vdW-DF2 gives sphalerite-type CuF a volume of 15 Å³/atom.